Simulation summary

Within MS1, an ultrathin sheet of titanium dichloride (TiCl2) [Fmm2, no. 42] (1L) is found to have an E_vac − E_VBM of 4.19 eV. InTaO3 [C2/m, no. 12] was studied in HSE, where its conduction-band effective mass equals 0.59 m₀.